MACE-MPA-0 (machine-learned potential) run on thenardite-type Cd₂SiO₄, (001) surface plane, d_slab = 8.9 Å finished: surface energy = 0.75 J/m2
LDA run on rhombohedral PdSe (space group R3m, no. 160), (112̄0) surface plane, d_slab = 21.2 Å (remark: doubtful: it includes the strain energy of another functional's geometry) finished: surface energy = 0.73 J/m2
LDA run on tetragonal Ca₄BiTe₂I (space group I4/mmm, no. 139), (100) surface plane, d_slab = 15.8 Å (remark: doubtful: it includes the strain energy of another functional's geometry) finished: surface energy = 0.44 J/m2
SevenNet-l3i5 (machine-learned potential) run on Sr2PbO4-type Mn₂GeO₄, (010) surface plane, d_slab = 9.3 Å (remark: not the ground state) finished: surface energy = 0.95 J/m2
r2SCAN run on hexagonal ZrCoC (space group P6̄2m, no. 189), (101̄0) surface plane, d_slab = 5.1 Å finished: surface energy = 2.44 J/m2
mBEEF run on TiIr2In (space group P4/mmm), (110) surface, 8.4 Å film (remark: doubtful: it includes the strain energy of another functional's geometry) finished: surface energy = 1.94 J/m2
BEEF-vdW run on tetragonal CaCu₂P₂ (space group P4/nmm, no. 129), (100) surface plane, d_slab = 7.9 Å (remark: doubtful: it includes the strain energy of another functional's geometry) finished: surface energy = 0.82 J/m2
PBEsol run on tetragonal ScSbSe (space group P4/nmm, no. 129), (110) surface plane, d_slab = 13.4 Å (remark: doubtful) finished: surface energy = 0.53 J/m2
vdW-DF3-opt1 run on trigonal CoCuIn₃ (space group P3m1, no. 156), (112̄0) surface plane, d_slab = 4.4 Å (remark: doubtful: it includes the strain energy of another functional's geometry) finished: surface energy = 1.02 J/m2
r2SCAN run on rhombohedral Mg₃Bi₂ (space group R3̄c, no. 167), (0001) surface plane, d_slab = 8.6 Å finished: surface energy = 0.54 J/m2
vdW-DF2 run on tetragonal Ba₂Cu₃Se₂O₂ (space group I4/mmm, no. 139), (100) surface plane, d_slab = 6.0 Å (remark: doubtful: it includes the strain energy of another functional's geometry) finished: surface energy = 0.61 J/m2
HSE06 run on monoclinic BaPd₂SnSb (space group P2₁/m, no. 11), (010) surface plane, d_slab = 7.0 Å (remark: doubtful: it includes the strain energy of another functional's geometry) finished: surface energy = 0.77 J/m2